Simulation summary

transition-state theory on rev-vdW-DF2//r2SCAN+rVV10 (no better than guessing on published processes) gives the initial uptake of bis(cyclopentadienyl)dimethylhafnium with no inhibitor on pristine W(110) compared to a-SiO$_2$ with a surface OH density of 4.1 per nm² (p$_{precursor}$ = 10 Pa) (remark: this method missed its lab check on sticking probabilities; first steps on ideal surfaces, not a film's selectivity; one patch of a glass that a learned potential made; the slab has a lower form; this approach missed its lab check on selectivity; uptake on W(110) may be too high) a lg of the substrate-to-substrate uptake rate ratio, W(110) divided by SiO$_2$, T = 150 °C of 0.0, a lg of the substrate-to-substrate uptake rate ratio, W(110) divided by SiO$_2$, T = 250 °C of 0.1 and a lg of the substrate-to-substrate uptake rate ratio, W(110) divided by SiO$_2$, T = 350 °C of 0.4.